Task: estimate the r2SCAN+rVV10 result for La2SiBr2 (space group R-3m).
Answer: mean electron mass 0.39 m_e

Task: estimate the DFT-r2SCAN result for 2H delafossite AgInO2.
Answer: mean electron mass 0.32 m_e